Computed values

NiAs deposited on O-terminated diamond(100); r²SCAN with HSE06 band edges (remark: this method failed its lab check); n-type barrier height 2.85 eV; p-type barrier height 2.45 eV
CoSi2 on InGaP2(001); r²SCAN with HSE06 band edges (remark: this method failed a lab check: a barrier's change between two contacts on one III–V crystal; this method failed a lab check: a barrier's change between two nitrides or other such compounds on Si or Ge); n-type barrier height 0.95 eV; p-type barrier height 0.78 eV